DFT results

transition-state theory on r2SCAN+rVV10 run on amorphous SiO2 with 4.1 OH/nm², triethylaluminium adsorbed, at a gas pressure of 10 Pa, in a 1.45 nm² simulation cell (remark: not checked against measurements; one patch of a glass that a learned potential made; the slab has a lower form) finished: log10 of the fractional coverage of physisorbed or chemisorbed intact molecules in equilibrium with the gas at 250 °C, not counting reactions = -4.3